{"formula": "Sb₂Se₃", "sg": "P2₁/c", "case": "ultrathin sheet, 2 layers", "xc": "rVV10", "CBM effective mass [m_0]": 0.34}
{"formula": "Sc₃PTe(010)", "sg": "P2₁/m", "case": "7.8 Å film", "xc": "LDA", "DOS near E_F (about ±0.2 eV) [states/eV per atom]": 1.113}
{"formula": "Fe₂PdNi", "sg": "I4/mmm", "xc": "GGA-PBEsol", "DOS near E_F (about ±0.2 eV) [states/eV per atom]": 0.608, "mean Fermi velocity ⟨v_F⟩ [10⁵ m/s]": 4.582, "spin polarisation in the vicinity of the Fermi level [%]": -49.45, "modulus of rigidity (Hill average) [GPa]": 89.19, "Hill Young's modulus E_H [GPa]": 233.6, "elastic stiffness coefficient c11 [GPa]": 261.6}
{"formula": "Na₂YScSe₄", "sg": "P2/m", "case": "neutral antisite Y on the Na sublattice (Y_Na) (site 1 of 2), 32-atom cell", "xc": "GGA-PBEsol", "theoretical largest energy gap near the Fermi level [eV]": 1.239, "theoretical highest occupied to lowest unoccupied eigenvalue gap [eV]": 0.000}
{"formula": "SrCuGe", "sg": "I41md", "case": "(110) surface, 4.6 Å film", "xc": "r²SCAN", "workfunction [eV]": 2.56}
{"formula": "HgGe2S2", "sg": "R-3m", "xc": "PET-OMAD-S (machine-learned potential)", "cell volume per atom [Å³/atom]": 22.8}
{"formula": "SrZn4Si3", "sg": "P4/mmm", "case": "Zr substituting for Sr, 1 in 4", "xc": "HISS", "DOS near E_F (about ±0.4 eV) [states/eV per atom]": 0.188}
{"formula": "Hg₂ZnS₃(010)", "sg": "Cmc2₁", "case": "3.5 Å film", "xc": "WC", "remark": "doubtful: it includes the strain energy of another functional's geometry", "surface energy γ [J/m^2]": 0.22}
{"formula": "Ba₂OHI(100)", "sg": "C2/m", "case": "18.2 Å film", "xc": "HSE", "ionization potential [eV]": 5.34}
{"formula": "RbKNaCuF₆", "sg": "F-43m", "xc": "HSE", "remark": "doubtful: it includes the strain energy of another functional's geometry", "enthalpy of mixing ΔH_mix from the Fm-3m end members K₂NaCuF₆ and Rb₂NaCuF₆ [meV/atom]": 1.598}
{"formula": "cubic double perovskite Ba₂ZnReO₆", "case": "Pb-on-Ba substitution (Pb_Ba), 1 in 8", "xc": "r2SCAN+rVV10", "total magnetization of the cell [Bohr magnetons]": 4, "maximum spin magnetic moment on a single atom [Bohr magnetons]": 0.550}
{"formula": "Ga3Al5P5Sb3", "sg": "Pmm2", "case": "B substituting for Al (site 2 of 5), 1 in 10", "xc": "N12-SX", "theoretical largest energy gap near the Fermi level [eV]": 1.137, "theoretical highest occupied to lowest unoccupied eigenvalue gap [eV]": 1.137}
{"formula": "Cu₂HgGeTe₄", "sg": "Fmm2", "xc": "r²SCAN", "a-axis lattice constant [Å]": 8.745, "b lattice parameter [Å]": 8.755, "c-axis lattice parameter [Å]": 11.99, "density [g/cm^3]": 6.592, "mean nearest-neighbor separation [Å]": 2.613, "mean separation ⟨d⟩ between mercury and its 4 closest neighbors [Å]": 2.847, "measured": "Cu2HgGeTe4 (stannite, I-42m): density = 6.783 g/cm³ (300 K, X-ray)"}
{"formula": "Rh2CoAl4", "sg": "P4/mmm", "case": "neutral Ar interstitial, 28-atom cell, from the pure elements", "xc": "r2SCAN+rVV10", "remark": "doubtful: it includes the strain energy of another functional's geometry", "formation enthalpy [eV]": 5.33}
{"formula": "Ga₃PSb₂(11-20)", "sg": "P3m1", "case": "4.2 Å film", "xc": "GGA-PBEsol", "mean nearest-neighbor separation [Å]": 2.452, "z_max − z_min of the slab's atomic positions [Å]": 2.931, "separation of the closest pair of atoms [Å]": 2.295}
{"formula": "Nb6FeSn2", "sg": "P31m", "case": "neutral Nb vacancy (13-fold site), 27-atom cell", "xc": "HSEsol", "DOS near E_F (about ±0.4 eV) [states/eV per atom]": 0.524}
{"formula": "SrAuP", "sg": "P2₁3", "xc": "r²SCAN", "remark": "doubtful", "CBM effective mass [m_0]": 0.54}
{"formula": "NpTe", "sg": "Fm-3m", "case": "(110) surface, 8.6 Å film", "xc": "GGA-PBEsol", "workfunction [eV]": 3.32}
{"formula": "ScGa₂AlO₆", "sg": "C2/c", "xc": "HSE", "theoretical direct band gap [eV]": 5.096}
{"formula": "NbAu(100)", "sg": "Cmme", "case": "5.4 Å film", "xc": "r²SCAN", "workfunction [eV]": 4.23}
{"formula": "Ti₆Mo₂Al₃Co", "sg": "Cmmm", "xc": "r²SCAN", "density [g/cm^3]": 5.490, "mean nearest-neighbor separation [Å]": 2.683, "a-axis lattice constant [Å]": 4.506, "b lattice parameter [Å]": 13.51, "c-axis lattice parameter [Å]": 6.152, "mean separation ⟨d⟩ between aluminum and its 8 closest neighbors [Å]": 2.784}
{"formula": "Pt₂AgGa₂", "sg": "P4/mbm", "xc": "PET-MAD-S 1.6 (machine-learned potential)", "remark": "without LO-TO splitting", "highest-frequency Γ mode without LO–TO splitting [cm^-1]": 240}
{"formula": "Zr₂ZnIn", "sg": "P4/mmm", "xc": "r²SCAN", "a-axis lattice constant [Å]": 3.081, "c-axis lattice parameter [Å]": 8.467, "density [g/cm^3]": 7.494, "mean nearest-neighbor separation [Å]": 2.948, "separation of the closest pair of atoms [Å]": 2.904}
{"formula": "Mg₂Cd₂Hg₄Te₇Se", "sg": "I4mm", "xc": "GGA-PBEsol", "DOS near E_F (about ±0.4 eV) [states/eV per atom]": 0.431}
{"formula": "Ti₃VAl₂C₂", "sg": "P-3m1", "case": "P-on-C substitution (P_C) (site 3 of 3), 25% P", "xc": "HSE", "DOS near E_F (about ±0.4 eV) [states/eV per atom]": 0.349}
{"formula": "HfIrIn", "sg": "P-62m", "xc": "GGA-PBEsol", "remark": "without LO-TO splitting", "highest-frequency Γ mode without LO–TO splitting [cm^-1]": 210}
{"formula": "YGe2NbO6", "sg": "Amm2", "xc": "GGA-PBEsol", "wavenumber of the lowest-lying optical phonon at the Brillouin zone centre (negative if imaginary) [cm^-1]": 71.53}
{"formula": "FeCo₃(11-20)", "sg": "R-3m", "case": "3.7 Å film", "xc": "HISS", "remark": "doubtful", "workfunction [eV]": 3.96}
{"formula": "Au₃In₅Sn(100)", "sg": "Imm2", "case": "9.2 Å film", "xc": "GGA-PBEsol", "workfunction [eV]": 4.34}
{"formula": "Sc₄IrPt₂Zn", "sg": "R-3m", "case": "neutral vacant Zn site (Va_Zn), 32-atom cell", "xc": "GGA-PBEsol", "DOS near E_F (about ±0.4 eV) [states/eV per atom]": 0.568}
{"formula": "Ta₅Mo₄Co(110)", "sg": "P4/mmm", "case": "6.8 Å film", "xc": "r²SCAN", "surface energy γ [J/m^2]": 2.80}
{"formula": "ordered Si₀.₅Sn₀.₅(001)", "sg": "I2₁3", "case": "7.1 Å film, hydrogen-capped", "xc": "LDA", "remark": "doubtful: it includes the strain energy of another functional's geometry", "surface energy γ relative to the bulk crystal and gas-phase H₂ [J/m^2]": -0.044}